First-principles data

Task: estimate the r²SCAN+rVV10 result for RbRh₂P₂ (space group I4/mmm, tetragonal).
Answer: net magnetization 0.0 μB/atom

Q: What does DFT-r2SCAN give for CsNa(BF₄)₂ (space group R3̄, rhombohedral)?
A: The static relative permittivity is 4.

Task: estimate the HSE06 with spin-orbit coupling result for LaAgCdP₂ (space group P3m1, trigonal).
Answer: calculated bandgap energy 1.1 eV

Task: estimate the DFT-r2SCAN result for CeRuN₂H (space group P4/mmm, tetragonal).
Answer: volume per atom 11 Å³ per atom

Task: estimate the a learned potential, on a structure that the potential relaxed and DFT didn't result for NaSbS₂O₈ (space group C2, monoclinic).
Answer: volume of the MLFF-optimized structure without DFT optimization 13.56 Å³ per atom, energy of formation ΔEf from a machine-learned interatomic potential at the geometry optimized with that potential rather than DFT -1.638 eV per atom and ML-potential decomposition energy (negative if stable, structure relaxed by the potential and not by DFT) 27 meV per atom

Task: estimate the r²SCAN+rVV10 result for Li₃Al₂ (space group R3̄m, rhombohedral).
Answer: net magnetization 0.0 μB/atom

Task: estimate the r²SCAN+rVV10 result for GaSb (space group I4̄m2, tetragonal).
Answer: crystallographic density Dx 6.89 g/cm³, energy above the convex hull of competing phases 261 meV per atom, cohesive energy 2.86 eV per atom and Fermi-level density of states 0.35 per eV per atom
In the lab, GaSb (F-43m) shows a density of 5.613 g/cm³ (300 K). In the lab, GaSb (zinc blende, F-43m) shows a cohesive energy of 580 kJ/mol, or 3.01 eV per atom.

Q: What does DFT-r2SCAN give for Tb₂CuO₄ (space group I4/mmm, tetragonal) (remark: 4f levels left out)?
A: The calculated Eg (direct) is 1.05 eV.

Q: What does DFT-r2SCAN give for PbF₄ (space group R3m, rhombohedral)?
A: The crystallographic density Dx is 6.91 g/cm³ and the cohesive energy is 3.29 eV per atom.
Experimentally, PbF4 (I4/mmm) has a density of 6.7 g/cm³ (293 K) and a cohesive energy of 3.02 eV per atom (heats of formation).

Q: What does r²SCAN+rVV10, from the optical spectrum give for CaGaN (space group P4/nmm, tetragonal)?
A: The ωp,intra is 4.25 eV.

Q: What does DFT-r2SCAN give for Os2Pd2Be3 (space group I4/mmm)?
A: The volume per atom is 11 Å³ per atom.

Task: estimate the DFT-r2SCAN result for ThSi₂ (space group P6/mmm, hexagonal).
Answer: electron-phonon resistivity at 300 K 15 μΩ cm

Q: What does DFT (LDA) give for ZrRuRhCu (space group F4̄3m, cubic)?
A: The net magnetization is 0.0 μB/atom.

Task: estimate the DFT-r2SCAN result for PdGaO2 (space group P63/mmc).
Answer: crystallographic density Dx 7.66 g/cm³, energy above the convex hull of competing phases 22 meV per atom, cohesive energy 4.58 eV per atom and Fermi-level density of states 0.11 per eV per atom

Task: estimate the DFT-r2SCAN result for RuIr₃B (space group P3m1, trigonal).
Answer: RMS Fermi velocity vF,rms 6.15 10⁵ m/s

Task: estimate the DFT-HSE06 result for MgBe2Cl6 (space group C2).
Answer: calculated Eg (direct) 7.23 eV